Calculated properties

When F on O's site next to N on O's site in monoclinic HfO2 (space group P21/c) (charge +1, spin 1/2, on the O site with 3 Hf at a mean 2.08 Å and the O site with 3 Hf at a mean 2.08 Å, about C1 symmetry, nucleus: O with 3 Hf at 2.03 to 2.15 Å, 2.72 Å from the atom with the most spin) is calculated with hybrid DFT (HSE06) (remark: this charge is never the stable one), the principal component of A(¹⁷O) with the smallest absolute value is -8.20 MHz, the ¹⁷O HFC principal value A_ii (second largest in magnitude) is -8.50 MHz, the oxygen-17 hyperfine interaction tensor eigenvalue farthest from zero is -29.9 MHz and the core-polarization contribution to the ¹⁷O isotropic hyperfine coupling constant is 5.83 MHz.

When C_Al-N_O in α-Al₂O₃ (space group R3̄c, no. 167) (charge -1, spin 1/2, about C1 symmetry, nucleus: O with 1 C at 1.44 Å and 3 Al at 1.94 to 2.13 Å, 1.44 Å from the atom with the most spin) is calculated with hybrid DFT (HSE06) (remark: this charge is never the stable one), the principal component of A(¹⁷O) with the smallest absolute value is -5.91 MHz, the ¹⁷O HFC principal value A_ii (second largest in magnitude) is -8.84 MHz, the oxygen-17 hyperfine interaction tensor eigenvalue farthest from zero is -39.7 MHz and the core-polarization contribution to the ¹⁷O isotropic hyperfine coupling constant is 5.91 MHz.